Simulation summary

ScMg2BTe (space group P4/mmm) by r²SCAN+rVV10 -> modulus of elasticity in shear 52 GPa, tensile modulus 125 GPa
magnesium copper cadmium phosphide (Mg7Cu8CdP8) (space group P-4m2) by r²SCAN -> modulus of elasticity in shear 36 GPa, tensile modulus 95 GPa
ZrAs2O5 (space group P-1) by HSE -> computed min. direct gap 4.71 eV, computed band-gap energy (incl. SOC) 4.53 eV
lithium zinc indium telluride (LiZn2InTe4) (space group Pmn21) by HSE -> average volume per atom 30.9 Å³/atom
hafnium molybdenum nitride (HfMoN) (space group P4/nmm), neutral point defect V_{N} by r²SCAN -> total magnetic moment difference (cell with one vacancy minus perfect cell) 0.00 μ_B
Tl4Ca8MnTa10NbO39 (space group P1) by r²SCAN+U (remark: the magnetic order is undecided) -> maximum local magnetic moment 3.24 μ_B, saturation magnetisation μ_0M_s 0.05 T, ferromagnetic stabilization energy relative to the lowest competing magnetic order 0.0 meV per magnetic atom
Pb2HfO6 (space group P21/c) by DD-r²SCANH with spin-orbit coupling -> DD-r²SCANH direct–fundamental gap difference Eg,dir − Eg 0.03 eV
Y2GaSn (space group P21/m) by r²SCAN -> modulus of elasticity in shear 49 GPa, tensile modulus 120 GPa